Calculated properties

Crystal  System  Theory  Remark  Defect formation energy E^f[X^q] for q = -1 [eV]
fluorine-on-oxygen substitutional defect in InGaZnO₄ (amorphous, 270 K/ps cooling)  fourfold-coordinated O site, originally 1.87 Å from Ga, 2.03 and 2.05 Å from two Zn, 2.26 Å from In, Fermi level at the bottom of the conduction band, ½F₂ and ½O₂ as references  r²SCAN  a learned potential made the glass; not checked against measurements; one site in one model; in a larger cell the conduction band may take its electrons; includes a lasting rearrangement of the glass  0.61